Computed values

## ordered Cd₁.₅Zn₀.₅SnO₄ (Imm2), Al_Sn, on 1 of 4 sublattice sites
r²SCAN results
lattice parameter along the a axis: 6.276 angstrom
lattice parameter b: 6.307 angstrom
cell length c: 9.199 angstrom
⟨d_NN⟩ (dopant site, 6-fold coordination): 1.979 angstrom
atomic volume change ΔΩ/Ω_0: -3.098 %

## AuGaTe₂ (P1), Bi_Te (site 1 of 4), on 1 of 12 sublattice sites
rVV10 results
substitution energy E_sub: 0.40 eV